First-principles data

We ran PBEsol on CoPt2Ni3 (P3m1) and found that its polycrystalline shear wave velocity is 2.803 km s⁻¹ and its Θ_D (elastic) is 404.0 K. We ran r2SCAN on Mg4Zn3O7 (R-3m) and found that its calculated largest E_g near the Fermi energy is 3.104 eV and its calculated energy separation between the highest filled and lowest empty states is 3.104 eV.